1. monoclinic Al2Ge2O7(010) (#14), t_film = 9.6 Å: DFT-PBEsol electron affinity 4.86 eV
2. Pb4SnS5 (I4/m), (100) surface, 18.6 Å film: DFT (r2SCAN) (remark: doubtful: the cells may differ in a second way, such as a distortion that only some of them made, so their differences needn't come from the stated change) electron affinity 3.47 eV
3. orthorhombic SnAu2SrS4(010) (#23), t_film = 19.0 Å: DFT-PBEsol electron affinity 4.27 eV
4. monoclinic CuC4N2H4Cl2 (#12), isolated sheet, number of layers: 1: PBEsol+SOC electron affinity 4.93 eV
5. In4NP3, slab model of the (11-20) surface, with a thickness of about 10 Å: hybrid DFT (HSE06) electron affinity 4.29 eV
6. trigonal Cs2SiH6(11-20) (#164), t_film = 11.5 Å: DFT-PBEsol electron affinity 1.92 eV
7. monoclinic Sn2SrTe3(010) (#12), t_film = 13.7 Å: DFT (r2SCAN) electron affinity 4.70 eV
8. monoclinic CdK2SbH(100) (#11), t_film = 21.2 Å: DFT (LDA) electron affinity 0.88 eV
9. monoclinic Ni2Ge3O8(110) (#12), t_film = 9.8 Å: vdW-DF2 electron affinity 5.84 eV
10. CdRb2F2Cl2, slab model of the (100) surface, thickness t ≈ 9 Å (ordered-cell indices), Zn substitution at the outermost Cd sites: DFT (r2SCAN) electron affinity 1.86 eV
11. tetragonal InAuTe2(001) (#121), t_film = 6.9 Å: HSEsol electron affinity 3.96 eV
12. orthorhombic TlK2Cl3(001) (#71), t_film = 13.3 Å: DFT-PBEsol electron affinity 1.22 eV
13. tetragonal GaIn4AsSb4(100) (#119), t_film = 4.5 Å: BEEF-vdW electron affinity 4.16 eV
14. hexagonal Gd2O3(11-20) (#164), t_film = 5.6 Å: hybrid DFT (HSE06) electron affinity 1.33 eV; vs lab value: Gd2O3 (Ia-3): electron affinity 2.5 eV
15. CaTl2I4 (C2/m), (100) surface, 13.0 Å film: DFT (r2SCAN) (remark: doubtful: the cells may differ in a second way, such as a distortion that only some of them made, so their differences needn't come from the stated change) electron affinity 2.91 eV
16. ZnPo (F-43m), (110) surface, 20.0 Å film: optB86b-vdW electron affinity 4.53 eV